Zr2Pd2GaSb (space group I-42d) by r²SCAN → n(Ga 4p) per atom summed over filled states 2.5, occupied Ga 4p band center relative to the valence band maximum -1.78 eV, n(Sb 5s) per atom summed over filled states 1.5, occupied Sb 5s band center relative to the valence band maximum -10.05 eV, n(Sb 5p) per atom summed over filled states 3.7, occupied Sb 5p band center relative to the valence band maximum -3.33 eV
CeOsSi (space group P4/nmm) by r²SCAN → highest spin moment in any atom-centred sphere 0.81 Bohr magnetons
orthorhombic Ba3Nb16O23 (space group Cmmm) by HSE → theoretical band gap 0.00 eV
Y2HfTaN4 (space group P2/m) by r²SCAN → reflectivity for light of wavelength 450 nm 30 %, reflectivity for light of wavelength 550 nm 73 %, reflectivity for light of wavelength 633 nm 81 %, reflectivity for light of wavelength 650 nm 82 %
hexagonal ordered Ba0.5Ca0.5Ni2Si (space group P-6m2) by r²SCAN → spectral extent of optical hyperbolicity 0.68 eV, average interband contribution to Im(ε) in the 800–2500 nm range 12
triclinic Cu2Mn(PO4)2 (space group P1) by r2SCAN+U → theoretical volume deformation potential of the minimum direct band gap 3.06 eV, logarithmic volume derivative of the magnetic moment 0.10, bulk modulus 75.7 GPa
Ba2PdThO6 (space group Fm-3m) by r²SCAN → theoretical band gap 2.17 eV
hexagonal LuCo6Ge6 (space group P6/mmm) by r²SCAN → Bader partial charge averaged over Lu sites 1.62 e, Bader partial charge averaged over Co sites -0.16 e, Bader partial charge averaged over Ge sites -0.11 e
rhombohedral BaCa2La (space group R3m) by r²SCAN → intraband plasma frequency 1.22 eV, square root of the mean-square Fermi velocity 2.50 ×10⁵ m/s, ρ_0λ product 86.4 ×10⁻¹⁶ Ω m², smallest intraband plasma frequency 0.62 eV, Drude plasma energy (maximum over directions) 1.43 eV, electrical resistivity times electron mean free path (ρ·λ) for transport along the best axis 63.7 ×10⁻¹⁶ Ω m²
trigonal K2RhF6 (potassium hexafluororhodate(IV)) (space group P-3m1) by r²SCAN → V_zz at the F nucleus 16.5 ×10²¹ V/m², EFG asymmetry parameter η at the F site 0.20
monoclinic BaSrGeO4 (space group P21/m) by r²SCAN → rigidity modulus 20.8 GPa, elastic modulus 55.8 GPa, Poisson's ratio ν 0.34, calculated density 5.05 g/cm^3, bulk modulus 53.6 GPa, elastic anisotropy (universal index) 3.6
rhombohedral K2CdNiCl6 (space group R-3m) by r2SCAN+U+rVV10 → E_form -1.59 eV atom⁻¹
orthorhombic Ca3AgAu6Ge4 (space group Imm2) by r²SCAN → density of states at the Fermi energy including spin-orbit interaction 0.31 per eV per atom
rhombohedral Zr2CrCo3 (space group R-3m) by r²SCAN → bulk modulus B_0 142 GPa
tetragonal K5O2Cl (space group I4/mcm) by r²SCAN → V_zz at the O nucleus -2.34 ×10²¹ V/m², EFG asymmetry parameter η at the O site 0.92, magnitude of C_Q(O) 1.45 MHz, highest zero-field quadrupole resonance frequency of the O nuclei 0.389 MHz, V_zz at the Cl nucleus -0.82 ×10²¹ V/m², EFG asymmetry parameter η at the Cl site 0.00
monoclinic C14H19NO (space group P21) by r2SCAN+rVV10 → mean Bader basin volume V_Bader of C 8.9 Å^3, mean Bader basin volume V_Bader of H 6.7 Å^3, mean Bader basin volume V_Bader of O 18.3 Å^3, mean Bader basin volume V_Bader of N 15.4 Å^3
La3Y (space group Cmmm) by r²SCAN → Re(ε) at 633 nm -14, imaginary permittivity ε″ at 633 nm 22
orthorhombic Cs4AuH3 (space group Pmmm) by r2SCAN+rVV10 → NN Cs–H separation 3.06 angstrom, NN Cs–Au separation 3.34 angstrom
rhombohedral InHfTe2 (space group R3m) by r2SCAN+rVV10 → V_zz at the In nucleus 4.35 ×10²¹ V/m², EFG asymmetry parameter η at the In site 0.00, magnitude of C_Q(In) 81.1 MHz, highest zero-field quadrupole resonance frequency of the In nuclei 13.5 MHz, V_zz at the Hf nucleus -9.62 ×10²¹ V/m², EFG asymmetry parameter η at the Hf site 0.00
orthorhombic MoPd5Pt2 (space group Pbam) by r²SCAN → interband contribution to ε_2 at 0.5 eV 112, interband contribution to ε_2 at 0.75 eV 95, interband contribution to ε_2 at 1 eV 94, interband contribution to ε_2 at 1.25 eV 74, interband contribution to ε_2 at 1.5 eV 64, interband contribution to ε_2 at 2 eV 35
Ba11Sb10 (space group Immm) by r2SCAN+rVV10 → elastic stiffness constant C11 70.5 GPa, elastic stiffness constant C12 18.5 GPa, elastic stiffness constant C13 19.5 GPa, elastic stiffness constant C22 63.9 GPa, elastic stiffness constant C23 19.2 GPa, elastic stiffness constant C33 43.0 GPa
CaNi9Zn2 (space group P4/mbm) by r²SCAN → ρλ product along the least favorable axis 22.8 ×10⁻¹⁶ Ω m², spin polarization of the current 59 %
tetragonal Y2RhIr (space group P4/mmm) by r²SCAN → interband contribution to ε_2 at 3 eV 8.5, interband contribution to ε_2 at 5 eV 11
C14H20O6 (space group P-1) by r2SCAN+rVV10 → splitting of the top two valence bands 0.22 eV